DFT results

DFT (PBEsol) gives the neutral Pt vacancy (V_Pt) (4-fold site) in tetragonal As₄La₂MnPt₃ (No. 115) (30 atoms per supercell, pure elements as reference) (remark: not the ground state) a ΔEf of 1.32 eV.
HSE06 hybrid DFT gives the (110) surface of Hf3Zr2CN4 (I4mm) (6.8 Å film) a vacuum work function of 2.26 eV.